Calculated properties

Formula  Space group  Functional  Hyperbolic window width ΔE [eV]  C* (CIE L*C*h)  CIELAB L*  a*  CIELAB yellow-blue coordinate b*  Solar absorptance of a flat surface [%]
AuRbTe  P6_3/mmc  r2SCAN meta-GGA  0.00  3.4  55  1  -3  75